Simulation summary

- hydroxylated wurtzite ZnO(0001), with 5.6 bridging OH per nm², surface Zn atom (bonded to 3 O, and to Cl of the adsorbate; 1.3 Å below the adsorbate-free surface's top heavy atom) beside reacted AlMe2Cl (split into C2H6Al (on O) and Cl (on Zn)), coverage 0.92 per nm²: PBEsol ΔSCF on r2SCAN+rVV10 geometries (remark: its lab check passed, but had no case like this; the slab has an unscreened polarization field; the slab's own field lowers the top's lines by roughly 0.2 eV against the substrate's; its calibration, in a metal, may not carry over; other products may be lower) Zn 2p3/2 core-level binding energy (CLBE, from the surface's pre-adsorption vacuum level, aligned to one measured peak) 1024.46 eV
- bare amorphous InGaZnO4, surface Zn atom (bonded to 3 O, and to N of the adsorbate; 1.7 Å below the adsorbate-free surface's top heavy atom) beside intact adsorbed N2O, coverage 0.86 per nm²: HSE06 ΔSCF on r2SCAN+rVV10 geometries (remark: its lab check passed, but had no case like this; one small patch, and a learned potential made the glass; its calibration, in a metal, may not carry over) Zn 2p3/2 core-level binding energy (CLBE, from the surface's pre-adsorption vacuum level, aligned to one measured peak) 1028.01 eV